Task: estimate the r²SCAN result for RuRh3In4 [P4/mmm].
Answer: K_0 174 GPa

Q: What does r2SCAN+rVV10 give for Bi2MnS4 [Fd-3m]?
A: The average atomic basin volume of bismuth from Bader analysis is 21.4 Å3, the average atomic basin volume of manganese from Bader analysis is 14.9 Å3 and the average atomic basin volume of sulfur from Bader analysis is 29.8 Å3.

Q: What does r2SCAN+rVV10 give for C24H26N4O6S2 [P-1]?
A: The calculated electronic band gap is 2.00 eV.

Task: estimate the r²SCAN result for LaAsS3 [Pna2_1].
Answer: V/N 23.9 Å³/atom

Task: estimate the r²SCAN result for K2Sr3Si3O10 [C2/c].
Answer: V_zz(K) 0.66 ×10²¹ V/m², asymmetry parameter of the electric field gradient at K 0.96, K NQCC (absolute value) 0.967 MHz and highest NQR transition frequency for K 0.552 MHz

Task: estimate the r²SCAN result for Ir2TaSi [Cmcm].
Answer: L* 78, CIELAB red-green coordinate a* 1, CIE b* 2 and colour coordinate C* (CIELAB) 2

Q: What does r2SCAN+rVV10 give for RbEuAsS3 [P2_1/c]?
A: The number of electrons in occupied 4p states per Rb atom is 6.0, the band center ε_4p − E_VBM of occupied Rb states is -12.37 eV, the number of electrons in occupied 5d states per Eu atom is 1.4, the number of electrons in occupied 4f states per Eu atom is 6.9, the band center ε_4f − E_VBM of occupied Eu states is -0.11 eV and the number of electrons in occupied 4s states per As atom is 1.7.

Task: estimate the r2SCAN+rVV10 shifted to the HSE06 gap result for Ba2YAlTe5 [Cmc2_1].
Answer: n_a(589 nm) 3.00, RI at 589 nm (along b) 2.84 and n (E ∥ c, λ = 589 nm) 2.95

Q: What does r²SCAN give for Ti6Ni5Ga [P-1]?
A: The plasma energy is 2.26 eV, the rms band velocity at the Fermi level is 1.87 ×10⁵ m/s, the resistivity–mean free path product (ρλ) is 20.4 ×10⁻¹⁶ Ω m², the lowest free-carrier plasma energy is 1.72 eV, the maximum plasma frequency is 2.83 eV and the ρλ product along the best axis is 14.6 ×10⁻¹⁶ Ω m².

Task: estimate the r2SCAN+rVV10 result for K3ZrSe3 [C2/m].
Answer: energy above the convex hull 48 meV per atom, cohesive energy per atom 3.83 eV/atom and ρ_calc 3.15 g/cm3

Task: estimate the r2SCAN+rVV10 result for Cu2MnTe3 [P2_1/m].
Answer: number of electrons in occupied 5p states per Te atom 4.5 and Te 5p-band center vs. E_F (occupied states) -2.96 eV

Task: estimate the r²SCAN result for Mg5Ag4In [P4/mmm].
Answer: K_0 63 GPa